Simulation summary

When CaAg2Ga3 (space group P6/mmm) is calculated with r²SCAN, the reflectance at 450 nm is 60 %, the reflectance at 550 nm is 51 %, the reflectance at 633 nm is 65 % and the reflectance at 650 nm is 68 %.
We ran r²SCAN on Y6PtAs2Se3 (space group C2/m) and found that its reflectance at 450 nm is 26 %, its reflectance at 550 nm is 22 %, its reflectance at 633 nm is 24 % and its reflectance at 650 nm is 25 %.
When ZrNi15Si4 (space group P4/mmm) is calculated with r²SCAN, the reflectance at 450 nm is 55 %, the reflectance at 550 nm is 64 %, the reflectance at 633 nm is 67 % and the reflectance at 650 nm is 67 %.
We ran r²SCAN on Ba2AgGe (space group P2_1/m) and found that its reflectance at 450 nm is 42 %, its reflectance at 550 nm is 42 %, its reflectance at 633 nm is 39 % and its reflectance at 650 nm is 40 %.
When Rh5Sn2Ge (space group Pbam) is calculated with r²SCAN, the reflectance at 450 nm is 52 %, the reflectance at 550 nm is 58 %, the reflectance at 633 nm is 60 % and the reflectance at 650 nm is 61 %.
We ran r²SCAN on L12 LuPd3 and found that its reflectance at 450 nm is 55 %, its reflectance at 550 nm is 48 %, its reflectance at 633 nm is 40 % and its reflectance at 650 nm is 40 %.
We ran r²SCAN on La3Cu6Ga5 (space group Immm) and found that its reflectance at 450 nm is 53 %, its reflectance at 550 nm is 54 %, its reflectance at 633 nm is 55 % and its reflectance at 650 nm is 56 %.
When Sc4Pd2AgGa (space group R-3m) is calculated with r²SCAN, the reflectance at 450 nm is 31 %, the reflectance at 550 nm is 34 %, the reflectance at 633 nm is 44 % and the reflectance at 650 nm is 46 %.